Simulation summary

## a-InGaZnO4 cooled at a rate of 3 × 10¹² K/s, O atom (neighbours Ga at 1.87 Å (which has 4 O), In at 2.13 Å (5 O), Zn at 2.15 Å (5 O), In at 2.55 Å (6 O); 3.91 Å from the defect) at interstitial H (charge -1; as H on metal; nearest metals Zn at 1.6 Å, Zn at 1.8 Å, Ga at 3.0 Å, Zn at 3.4 Å and Zn at 3.4 Å)
LAK ΔSCF on r2SCAN geometries results
remark: not checked against measurements; a learned potential made the glass; usually not the lowest form at this charge; includes a lasting rearrangement of the glass; without the cell's charged background, about 0.2 eV higher per unit of positive charge
core-level O 1s binding-energy shift (relative to its element's mean in the defect-free film): -0.18 eV